DD-r2SCAN run on beta-trisilicon tetranitride, nearest-neighbor V_N–Ge_Si pair, on the N site with 3 Si neighbours at a mean 1.73 Å, net spin 0 μB at charge +1 and 1 μB at charge 0, in a metastable form at charge +1 (remark: such values missed their lab check) finished: relaxation energy (charge +1, from the geometry of charge 0) = 1.02 eV, Huang Rhys factor (charge +1, from the geometry of charge 0) = 25, effective phonon energy (charge +1, along the +1/0 configuration coordinate) = 35 meV, relaxation energy (charge 0, from the geometry of charge +1) = 1.19 eV, Huang Rhys factor (charge 0, from the geometry of charge +1) = 26, effective phonon energy (charge 0, along the +1/0 configuration coordinate) = 41 meV
r2SCAN+rVV10 run on I-adsorbed Cu(110) (θ = 1.4 I/nm², initially adsorbate-free surface), 0.72 nm² cell finished: mean Bader charge before the modification (surface Cu bonded to 1 I of the added atoms) = 0.00 e, mean Bader charge after the modification (surface Cu bonded to 1 I of the added atoms) = 0.07 e, mean length of the intact back bonds to Cu before the modification (surface Cu bonded to 1 I of the added atoms) = 2.474 Å, mean length of the intact back bonds to Cu after the modification (surface Cu bonded to 1 I of the added atoms) = 2.497 Å
LAK on r2SCAN geometries run on amorphous In-Ga-Zn-O (In:Ga:Zn = 5:1:6), In atom (with a share of the trapped electrons; neighbours O at 2.07, 2.11 and 2.14 Å; H at 2.40 Å; nearest metal In at 2.79 Å; 2.09 Å from the defect) at an O vacancy holding one H (charge -1; as H on metal; the missing O was bonded to 2 In and 2 Zn; nearest metals Zn at 2.0 Å, Zn at 2.1 Å, In at 2.1 Å, In at 2.3 Å and In at 3.7 Å) (remark: such values missed their lab check, which had only other elements; a learned potential made the glass; metals trap two of the electrons, and in HSE06 such forms are almost never as stable as charge +1; includes a lasting rearrangement of the glass) finished: quadrupole coupling C_Q of ¹¹⁵In = -286 MHz, field-gradient asymmetry η = 0.20
PBE0-D3(BJ)//ωB97X-D3(BJ) run on gaseous CoOI, name: iodooxocobalt (remark: not checked against measurements; includes a large, rough spin-orbit shift) finished: vertical ionization energy = 9.70 eV
DFT-PBEsol run on CaAg2Ge2 (space group #139), r2SCAN structure finished: mean Fermi velocity = 9.09 ×10⁵ m/s
HSE06 ΔSCF on r2SCAN geometries run on amorphous In-Ga-Zn-O (In:Ga:Zn = 5:1:3), In atom (neighbours O at 2.11, 2.17, 2.17, 2.20 and 2.32 Å; H at 1.88 Å; nearest metal Ga at 3.11 Å; 1.88 Å from the defect) at interstitial H (charge -1; as H on metal; nearest metals In at 1.9 Å, In at 2.1 Å, Ga at 2.2 Å, Zn at 3.0 Å and Zn at 3.1 Å) (remark: not checked against measurements; a learned potential made the glass; usually not the lowest form at this charge; without the cell's charged background, about 0.2 eV higher per unit of positive charge) finished: core-level In 3d binding-energy shift (relative to its element's mean in the defect-free film) = -0.19 eV
DFT-PBEsol run on lanthanum-doped Al0.75Sc0.25N, hexagonal BN-like polymorph with planarity enforced, 8.33% cation-site doping, clamped to the wurtzite phase's (0001) plane at -1% biaxial strain, one quasi-random Al32Sc12La4N48 cell (remark: not checked against measurements) finished: energy relative to the wurtzite film = 356.3 meV per formula unit
rev-vdW-DF2 run on the reaction MoF5* + SiCl3* → MoF4* + SiCl3F* on Si-terminated tetragonal MoSi2(112) (remark: this method missed its lab check; a lower path, on which other bonds change too, may exist; further bonds break past the saddle) finished: activation barrier from the separately adsorbed reactants = 0.83 eV
LAK with a full core hole on r2SCAN geometries run on amorphous In-Ga-Zn oxide (In:Ga:Zn = 3:1:2), O atom (neighbours Zn at 1.89 Å (which has 4 O), Zn at 1.92 Å (4 O), In at 2.04 Å (5 O)), defect-free, quenched sample 1, 1 eV broadening, energy scale calibrated to ZnO's measured peak (remark: such values missed their lab check; a learned potential made the glass) finished: onset of the O K-edge absorption (where the cross-section reaches 0.25 Mb) = 531.27 eV, centroid of the O K-edge absorption (over 528 to 548 eV) = 538.77 eV, peak energy of the O K-edge absorption (1st of 4 peaks) = 534.7 eV, peak energy of the O K-edge absorption (2nd of 4 peaks) = 537.3 eV, peak energy of the O K-edge absorption (3rd of 4 peaks) = 544.3 eV, peak energy of the O K-edge absorption (4th of 4 peaks) = 545.9 eV
r2SCAN+rVV10 run on one Mo atom on free-standing pristine monolayer 1H-WSe2, at the transition state for passing through finished: distance from the sheet's mid-plane = 1.13 Å, Bader charge of Mo = 0.76 e, Hirshfeld moment of Mo = 0.00 μB, net spin moment = 0 μB, shortest Mo-Se distance = 2.39 Å, shortest Mo-W distance = 2.39 Å
ωB97M-V//ωB97X-D3(BJ) run on gaseous SiCl2(PH3), name: dichloro(phosphine)silicon finished: Si 3p share of the extra electron's orbital in the fragmented anion = 78 %, Cl 3p share of the extra electron's orbital in the fragmented anion = 12 %, root-mean-square radius of the extra electron's orbital in the fragmented anion = 2.1 Å
DFT-r2SCAN run on a-GaZnO (Ga:Zn = 1:2), O atom (bonded to 4 Zn at 1.94 to 2.19 Å), defect-free, quenched sample 2 (remark: such values missed their lab check; a learned potential made the glass; the sign means little, as η is near 1) finished: quadrupole coupling C_Q of ¹⁷O = 2.94 MHz, field-gradient asymmetry η = 0.90
PBE0-D3(BJ)//ωB97X-D3(BJ) run on intermediate in the gas-phase ligand metathesis MoCl4 + AlH3 → MoHCl3 + AlH2Cl, triplet, with both the old and the new bonds (remark: not checked against measurements) finished: enthalpy at 298 K relative to the separated reactants = -118.0 kJ/mol
r2SCAN+rVV10 run on unsupported ultrathin film of rutile-phase TiO2 (P42/mnm) consisting of 10 cation planes parallel to (001), at -2% biaxial strain, bare (remark: not checked against measurements) finished: surface energy (mean of both faces, relative to the equally strained crystal) = 1.68 J/m2, magnitude of the difference between its faces' vacuum levels = 0.08 eV
r2SCAN+rVV10 run on B-substituted wurtzite AlN (16.7% cation-site substitution), stress-free, one quasi-random Al40B8N48 cell, lowest unconstrained path found for polarization reversal in 48 formula units finished: volume per cation site (at the transition state) = 19.47 Å³, c/a ratio (at the transition state) = 1.625, theoretical band gap (at the transition state) = 4.61 eV
HSE06 on r2SCAN geometries run on InGaZnO4:Si (R3m, 25% substitution on the Ga site, [Si] = 3.1×10²¹ cm⁻³), crystal with Ga and Zn in separate layers, periodic array of neutral dopants, at the undoped r2SCAN lattice, no spin-orbit coupling (remark: not checked against measurements) finished: dopant scattering potential for electrons (rms matrix element times cell volume, between states 1.12 Å⁻¹ apart and 2.69 eV from the band edge) = 45 eV Å³
DFT-HSE06 run on calcium difluoride (space group #225), vanadium replacing Ca, with the pure elements as reservoirs (remark: a hybrid suits this metal reservoir poorly; not checked against measurements) finished: formation energy with Fermi level in mid gap = 2.44 eV, most stable charge with Fermi level in mid gap = 1 e, formation energy with Fermi level at valence band top (charge +3) = -5.63 eV, formation energy with Fermi level at valence band top (charge +2) = -4.46 eV, formation energy with Fermi level at valence band top (charge +1) = -2.28 eV, formation energy with Fermi level at valence band top (charge 0) = 3.25 eV
harmonic transition-state theory on r2SCAN+rVV10//rev-vdW-DF2 run on loss of one Cl atom from adsorbed RuCl(CO)2 to the Ru(0001) surface, leaving Ru(CO)2* and Cl* (remark: the same calculation in rev-vdW-DF2 missed its lab check on barriers) finished: log10 of the forward rate constant in s⁻¹ (200 °C) = 11.8, log10 of the forward rate constant in s⁻¹ (300 °C) = 11.9, log10 of the forward rate constant in s⁻¹ (400 °C) = 12.0, log10 of the backward rate constant in s⁻¹ (300 °C, per site at unit coverages) = 7.4
DFT-r2SCAN run on S impurity at the bcc Mo Σ5 (210)[001] symmetric tilt GB, substituting for Mo, 1.13 solute atoms per nm² finished: shortest S-Mo distance = 2.41 Å, Bader charge of the S solute = -1.26 e, expansion normal to the boundary, relative to the clean one = -0.03 Å
HSE06 ΔSCF on r2SCAN+rVV10 geometries run on a-HfO2 (6.7 OH/nm²), N atom (bonded to 2 H and C, and to Hf of the surface) of intact adsorbed BuNH2, coverage 0.84 per nm² (remark: not checked against measurements; one small patch, and a learned potential made the glass) finished: core-level N 1s binding-energy shift (relative to N bonded to 2 H and C in gaseous BuNH2) = -0.22 eV
r2SCAN+rVV10 run on atomic N adsorbed on bare bixbyite Y2O3(111), coverage 0.52 per nm² finished: net Bader charge on the adsorbate = -0.55 e, vacuum level shift on adsorption = 0.18 eV, magnitude of the adsorbate's Hirshfeld spin moment = 0.71 μB
DFT-r2SCAN run on ZrCuSi2 (space group #129), r2SCAN structure finished: ballistic conductance per area (across the (001) plane) = 0.371 ×10¹⁵ S/m², ballistic conductance per area (across the (100) plane) = 0.543 ×10¹⁵ S/m², ballistic conductance per area (across the (110) plane) = 0.498 ×10¹⁵ S/m², ballistic conductance per area (across the (101) plane) = 0.534 ×10¹⁵ S/m², ballistic conductance per area (across the (111) plane) = 0.499 ×10¹⁵ S/m²
transition-state theory on optB88-vdW//r2SCAN+rVV10 (no better than guessing on published processes) run on clean Ru(0001) vs. amorphous HfO2 with 6.7 OH/nm², initial uptake of tetrakis(dimethylamido)titanium with no inhibitor, precursor at 10 Pa (remark: r2SCAN+rVV10 missed its lab check on sticking probabilities; first steps on ideal surfaces, not a film's selectivity; one patch of a glass that a learned potential made; this approach missed its lab check on selectivity; uptake on Ru(0001) may be too high) finished: log10 of the uptake rate on Ru(0001) over that on HfO2 (150 °C) = 0.0, log10 of the uptake rate on Ru(0001) over that on HfO2 (250 °C) = 0.0, log10 of the uptake rate on Ru(0001) over that on HfO2 (350 °C) = 0.0
RPBE//r2SCAN+rVV10 run on a-HfF4, reaction Hf* + 4 F* + 3 CH4(g) → Hf vacancy + HfF(CH3)3(g) + 3 HF(g) at a top Hf atom (originally bonded to 6 F), 1.39 nm² cell (remark: r2SCAN+rVV10 missed its lab check on which materials etch; one site of one small amorphous model) finished: overall reaction energy per atom removed = 7.72 eV